Simulation summary

When monoclinic TiW (P21/m) is calculated with DFT-PBE, the density of electronic states g(E) within roughly 0.2 eV on either side of the Fermi level is 1.220 states/eV per atom and the Fermi velocity averaged over the Fermi surface is 3.229 10⁵ m/s. We ran PW91 on the (0001) surface of hcp Pd (P63/mmc) (4.6 Å film) and found that its density of electronic states g(E) within roughly 0.2 eV on either side of the Fermi level is 2.334 states/eV per atom. We ran PBE+U on a (001) thin film of Fe2CoO3 (~13 Å thick, outermost Fe replaced by Sn) and found that its density of electronic states g(E) within roughly 0.2 eV on either side of the Fermi level is 0.174 states/eV per atom, its spin polarization near E_F is -99.40 % and its maximum site-projected spin moment is 3.664 Bohr magnetons. When a (0001) thin film of Li5In4 (≈9-Å-thick layer, film plane {111} in the underlying cubic frame) is calculated with WC+SOC, the density of electronic states g(E) within roughly 0.2 eV on either side of the Fermi level is 0.271 states/eV per atom.